Q: What does PBEsol ΔSCF on r2SCAN geometries give for the (Sc_Hf–Hᵢ) defect complex in monoclinic HfO₂ (charge 0, atom: Hf with 7 O at 2.04 to 2.24 Å, 2.7 Å from the defect) (remark: such values missed their lab check, which had only other elements; the frozen core may make Hf's shifts 10 to 20% too large)?
A: The Hf 4f core-level binding energy shift from the defect-free crystal is 0.22 eV.

Task: estimate the rev-vdW-DF2 result for the band of the bend of OH bonded to Si (mixed with the Si-O stretch of OH bonded to Si; the 2nd highest in wavenumber of 3 such; one mode per cell) at the reacting site before the step (O)2Hf(NEtMe)2* + H2O → (O)2Hf(NEtMe)(OH)* + HNEtMe (earlier: Hf(NEtMe)4 binds at O-H and loses NEtMe as HNEtMe, then the grafted group loses NEtMe as HNEtMe to another O-H) on amorphous SiO2 with 4.1 OH per nm² (1.5 nm² cell) (remark: not checked against measurements; one small patch, and a learned potential made the glass).
Answer: infrared band strength per cell for out-of-plane polarisation 21 km/mol